Task: estimate the HSE06 (VASP, on relaxed structures, hybrid on mesh: True, test path: True) result for the interfacial Ga diffusion step in Si(110)/SiO$_{2}$ (model E, entry 32, path Si⁰→Si²⁺→O, r(Si-Si) = 2.33 Å, θ(Si-O-Si) = 138°).
Answer: activation energy for migration 0.53 eV

Task: estimate the r2SCAN (VASP, on a learned potential's structure) result for O hopping along Si⁰-Si²⁺-O at a Si(111)/SiO2 interface, model D (entry 21: Si-Si 2.40 Å, Si-O-Si 129°) at -1.5% strain.
Answer: activation energy for migration 6.31 eV

Q: What does HSE give for P hopping along Si³⁺-NH(for O)-Si⁴⁺ at a rough Si(001)/SiO2 interface (across 5: Si-O-Si 129°)?
A: The activation energy for migration is 0.99 eV.

Task: estimate the HSE06 (VASP, on relaxed structures, mesh: 1, relaxer: hse06) result for the B hop at Si(110)/SiO$_{2}$ (interface model A, path Si¹⁺-O-Si⁴⁺, across #34, Si-O-Si = 164°, strain ε = +0.7%).
Answer: activation energy for migration 1.21 eV